Calculated properties

When vacancy-assisted Ta migration in cubic rhodium aluminide (space group Pm3̄m, No. 221) (on Rh's site, paired with a vacancy of Rh) is calculated with PBEsol on r2SCAN geometries (remark: the same calculation in r2SCAN missed its lab check; an upper bound), the activation energy of diffusion at a fixed vacancy concentration is 3.46 eV.